{"compound": "Co substitution for Ru at the coincidence-lattice interface between RuAl(110) and O-terminated α-quartz SiO2(0001)", "system": "most open Ru site substituted (one solute per 1.26 nm²), 10:6 commensurate cells, misorientation 0°, SiO2 strains 1.1% and -1%", "method": "r2SCAN", "remark": "not checked against measurements; an idealized interface, with no sites tried inside the SiO2; the partner has distorted; the host has moments that may be an artifact; the interface was relaxed in a higher electronic state", "solute binding energy relative to a substitutional site in bulk RuAl, negative if bound [eV]": -1.05}